{"formula": "monoclinic SrAg(SeO3)2", "sg": "C2/c", "xc": "r2SCAN", "elastic stiffness constant C44 [GPa]": 37.1, "elastic stiffness constant C55 [GPa]": 15.1, "elastic stiffness constant C66 [GPa]": 11.7, "elastic stiffness constant C15 [GPa]": 1.5, "elastic stiffness constant C25 [GPa]": 9.4, "elastic stiffness constant C35 [GPa]": 9.0}
{"formula": "hexagonal Tm8CoIn3", "sg": "P6_3mc", "xc": "r2SCAN", "thulium 5d density of states at the Fermi energy per eV per thulium atom": 0.12, "cobalt 3d density of states at the Fermi energy per eV per cobalt atom": 0.072, "indium 5s density of states at the Fermi energy per eV per indium atom": 0.004, "indium 5p density of states at the Fermi energy per eV per indium atom": 0.055}